DFT results

We ran r²SCAN+U+rVV10 on Fr7Fe2Cl11 (space group C2/m) and found that its net spin moment is 0.0 μB per atom.
When sodium orthotantalate (space group #15) is calculated with HSE06 hybrid DFT, the computed electronic band gap is 6.3 eV.
We ran r²SCAN+rVV10 on Pd$_{3}$Cl$_{8}$ (space group #12) and found that its net spin moment is 0.0 μB per atom.
When Li$_{6}$SiS$_{4}$I$_{2}$ (space group #1) is calculated with r2SCAN meta-GGA, the volumetric mass density is 2.59 g/cc and the atomization energy per atom is 3.52 eV atom⁻¹.
When CsCdAs (space group #194) (compare: structure) is calculated with DFT (PBEsol), the electronic band gap from the PBE functional revised for solids (PBEsol) is 0.00 eV.
When Cr2MnC2 (space group #62) is calculated with DFT (PBE), the atomic volume is 9 Å3/atom.
When Q-phase sodium metaniobate is calculated with DFT (PBE), the net spin moment is 0.0 μB per atom.
When MnScO3 (space group P-1) is calculated with r²SCAN+U+rVV10, the formation enthalpy is -2.9 eV atom⁻¹.
We ran r²SCAN+rVV10 on PdI2Br (space group C2/m) and found that its net spin moment is 0.0 μB per atom.
When ScNbO$_{3}$ (space group #44) is calculated with r2SCAN meta-GGA, the volumetric mass density is 5.22 g/cc and the atomization energy per atom is 6.97 eV atom⁻¹.
When KPd$_{2}$F$_{5}$ (space group #74) is calculated with r2SCAN meta-GGA, the volumetric mass density is 4.62 g/cc, the signed distance to the hull of all other phases (positive above) is 9 meV/atom and the atomization energy per atom is 3.53 eV atom⁻¹.
We ran r2SCAN meta-GGA on CeCd3As3 (space group P63/mmc) and found that its formation enthalpy is -0.7 eV atom⁻¹.